r²SCAN run on tetragonal Ta4N5 in I4/m, cobalt-for-tantalum substitution (Co_Ta), rich limits from the elemental reference phases or the onset of spontaneous vacancy formation, neglecting secondary compound phases (remark: not checked against measurements) finished: solution energy (Ta-rich, Co from bulk Co) = 2.56 eV, solution energy (N-rich, Co from bulk Co) = 0.60 eV
r²SCAN run on RuAl in Pm-3m, Ag on Ru's site, rich limits set by the pure elements or spontaneous vacancies, ignoring other compounds (remark: not checked against measurements) finished: solution energy (Ru-rich, Ag from bulk Ag) = 0.58 eV, solution energy (Al-rich, Ag from bulk Ag) = -0.84 eV
PBEsol on rescaled r²SCAN geometries run on Cu in Fm-3m, Cl trapped at a vacancy, Cl next to 12 Cu, including the vacancy's formation, Cl taken from Cl2 gas (remark: not checked against measurements) finished: solution energy (without zero-point energy) = 1.63 eV, solution energy (with zero-point energy from r2SCAN) = 1.63 eV
r²SCAN run on trigonal tungsten hemicarbide (W2C) in P-31m, cobalt-for-carbon substitution (Co_C), energetically preferred inequivalent site, rich-limit μ set by the bulk elements or by vacancies forming spontaneously, secondary compounds excluded (remark: not checked against measurements) finished: solution energy (W-rich, Co from bulk Co) = 3.44 eV, solution energy (C-rich, Co from bulk Co) = 3.52 eV